amorphous In-Ga-Zn oxide (In:Ga:Zn = 5:1:6), defect-free, quenched sample 2 | r2SCAN ΔSCF (remark: such values missed their lab check; a learned potential made the glass) | offset of the average oxygen 1s minus indium 3d binding-energy difference from the crystalline In2O3 value -0.05 eV | change in the average O 1s − Ga 2p binding energy difference relative to crystalline β-Ga2O3 -0.27 eV | offset of the average oxygen 1s minus zinc 2p binding-energy difference from the crystalline ZnO value -0.49 eV